Relaxed structures from a DFT study of the reaction AlH(CH3)2* → AlH(CH3)* + CH3* on Al-terminated Al3Ta(110) precovered with 5.7 I per nm²

They can include metastable forms and reference structures, such as a clean host or a free molecule. Learned potentials proposed many of the starting structures, and made any amorphous part.

A slab (Al66I8Ta18), relaxed in rev-vdW-DF2 with the first 48 atoms held:
92
Lattice="10.8783 0 0 -2.7196 12.8247 0 0 0 27.5" pbc="T T F"
Al 1.36 2.138 6
Al 4.079 2.138 6
Al 6.799 2.138 6
Al 9.518 2.138 6
Al -1.36 6.412 6
Al 1.36 6.412 6
Al 4.079 6.412 6
Al 6.799 6.412 6
Al -1.36 10.687 6
Al 1.36 10.687 6
Al 4.079 10.687 6
Al 6.799 10.687 6
Al 0 0 7.36
Ta 2.72 0 7.36
Al 5.439 0 7.36
Ta 8.159 0 7.36
Ta 0 4.275 7.36
Al 2.72 4.275 7.36
Ta 5.439 4.275 7.36
Al 8.159 4.275 7.36
Al 0 8.55 7.36
Ta 2.72 8.55 7.36
Al 5.439 8.55 7.36
Ta 8.159 8.55 7.36
Al 1.36 2.138 8.72
Al 4.079 2.138 8.72
Al 6.799 2.138 8.72
Al 9.518 2.138 8.72
Al -1.36 6.412 8.72
Al 1.36 6.412 8.72
Al 4.079 6.412 8.72
Al 6.799 6.412 8.72
Al -1.36 10.687 8.72
Al 1.36 10.687 8.72
Al 4.079 10.687 8.72
Al 6.799 10.687 8.72
Ta 0 0 10.079
Al 2.72 0 10.079
Ta 5.439 0 10.079
Al 8.159 0 10.079
Al 0 4.275 10.079
Ta 2.72 4.275 10.079
Al 5.439 4.275 10.079
Ta 8.159 4.275 10.079
Ta 0 8.55 10.079
Al 2.72 8.55 10.079
Ta 5.439 8.55 10.079
Al 8.159 8.55 10.079
Al 1.369 2.15 11.401
Al 6.8 2.124 11.404
Al 9.524 2.132 11.378
Al -1.35 6.422 11.434
Al 1.357 6.419 11.419
Al 6.805 6.413 11.402
Al -1.373 10.691 11.446
Al 1.367 10.695 11.412
Al 4.073 10.688 11.447
Al 6.78 10.679 11.423
Al 4.084 2.139 11.469
Al 4.074 6.408 11.456
Ta 5.468 4.288 12.736
Ta 2.706 8.548 12.709
Ta 8.144 8.559 12.726
Ta -0.001 12.813 12.698
Ta 0.023 4.321 12.87
Al 5.421 8.514 12.941
Ta 5.428 12.764 12.881
Al 2.761 4.295 13.025
Al 8.176 4.308 13.005
Al -0.017 8.6 12.972
Al 2.695 12.804 12.986
Al 8.169 12.76 12.977
Al 1.47 2.006 14.006
Al 9.531 2.129 13.986
Al 6.714 2.23 14.019
Al 6.798 6.432 14.028
Al 1.383 6.538 14.14
Al 1.314 10.678 14.109
Al 9.47 6.513 14.159
Al 6.842 10.595 14.152
Al -1.352 10.71 14.231
Al 4.086 2.127 14.274
Al 4.098 6.426 14.251
Al 4.032 10.53 14.271
I 8.022 0.818 15.949
I 0.22 3.386 15.958
I -0.142 7.146 16.48
I 5.838 9.764 16.454
I 2.266 10.996 16.539
I -1.633 11.54 16.695
I 3.857 6.269 16.825
I 4.118 2.142 16.859
